{"formula": "RuAl", "sg": "Pm-3m", "case": "Ar on Al's site", "xc": "r2SCAN", "remark": "not checked against measurements", "formation energy relative to the most stable Ar site in the extreme Ru-rich limit, where a native defect has zero formation energy [eV]": 0.81, "formation energy relative to the most stable Ar site in the extreme Al-rich limit, where a native defect has zero formation energy [eV]": 2.71, "ΔE_f relative to the most stable Ar site (midpoint chemical potentials) [eV]": 1.76}
{"formula": "CuAl2", "sg": "I4/mcm", "case": "Ar on Al's site", "xc": "PBEsol", "remark": "not checked against measurements", "formation energy relative to the most stable Ar site in the extreme Cu-rich limit, where a native defect has zero formation energy [eV]": 0.00, "formation energy relative to the most stable Ar site in the extreme Al-rich limit, where a native defect has zero formation energy [eV]": 0.00, "ΔE_f relative to the most stable Ar site (midpoint chemical potentials) [eV]": 0.00}
{"formula": "titanium disilicide", "sg": "Fddd", "case": "off-center Ar on the Ti site, lattice parameters ordered a < b < c", "xc": "r2SCAN", "remark": "not checked against measurements; a host atom left its site as it relaxed", "formation energy relative to the most stable Ar site in the extreme Ti-rich limit, where a native defect has zero formation energy [eV]": 4.22, "formation energy relative to the most stable Ar site in the extreme Si-rich limit, where a native defect has zero formation energy [eV]": 0.00, "ΔE_f relative to the most stable Ar site (midpoint chemical potentials) [eV]": 1.47}